Simulation summary

r²SCAN gives Mn4FeSb5 in C2221 a volume of 21.1 Å³/atom.
r2SCAN+U+rVV10 gives KNaMn2O4 in Pmmn a formation energy of -2.00 eV/atom.
r2SCAN+U gives orthorhombic MoLuBa2O6 in Immm a volume of 14.5 Å³/atom.
PBE predicts that hexagonal SnTi5S4 in P-6m2 (no spin) has a formation energy of -1.25 eV/atom.
r²SCAN predicts that BeWO4 in I41/a (no spin) has a formation energy of -2.37 eV/atom.
PBE gives V3B2O8 in C2/m a largest atomic moment of 1.38 μB and a magnetisation of 0.52 T.
r²SCAN predicts that BaSn(AsO4)2 in P321 has a formation energy of -1.86 eV/atom.
r2SCAN+U predicts that orthorhombic Pt5Ni3O12 in Immm has a volume of 10.9 Å³/atom.